Computed values

crystal & space group & system & functional & calculated Eg [eV] \\
\hline
Co2Pd2Cu & I4mm & - & HISS & 0.00 \\
InMnOSe & P4/nmm & - & HSE & 0.00 \\
ordered Cs0.5K0.5GeAs & P3m1 & - & HSE & 0.54 \\
C10H2CuF12O4 & P-1 & at 3 GPa & DD-r2SCANH & 5.58 \\